the Boltzmann equation for a metal (on r²SCAN's electron-phonon coupling, with PBEsol's spin-orbit correction) predicts that rhombohedral K₂Mo₃ReO₁₂ (R3̄m) (spin-orbit: if heavy) has an intrinsic (phonon-limited) resistivity ρ at 300 K of 17.20 μΩ-cm, a r2SCAN electron-phonon resistivity at 300 K in the lowest-resistivity direction, including any SOC correction of 12.95 μΩ-cm, a resistivity anisotropy ρ_max/ρ_min (r2SCAN, with any spin-orbit correction) of 3.86, a r2SCAN electron mean free path at 300 K, including any spin-orbit correction of 16.2 nm, a Drude relaxation time at 300 K (r2SCAN, with any spin-orbit correction) of 21.9 fs and a ρ(300 K) for 8 nm × 8 nm wire (r2SCAN, SOC-corrected where applicable) of 33.3 μΩ-cm.

r²SCAN+rVV10 gives Mg3Al2N4 (C2/c) a V/N of 10.7 Å³/atom.

DFT-HSE06 predicts that rhombohedral AgThNb₂O₃N₃ (R3) has a theoretical band gap of 2.25 eV.

HSE06 with spin-orbit coupling where it matters predicts that Sr3PbS4 (I4/mmm) (carriers: both) has an effective mass of electrons of 0.21 mₑ.